We ran r²SCAN+rVV10 on the band of the torsion of OH bonded to Si (the lower in wavenumber of 2 such; one mode per cell) at the reacting site after the step O-Ru(C5H5)(CO)2* + H2O → O-Ru(OH)(CO)2* + CpH (earlier: RuCpEt(CO)2 binds at O-H and loses Et as C2H6) on α-cristobalite SiO2(101) surface with 4.9 single silanol groups per nm² (supercell cross-section 1.6 nm²) (remark: the product may have lower forms; less sure, as it couples to atoms that were held) and found that its contrib. of named motion to band is 72 %.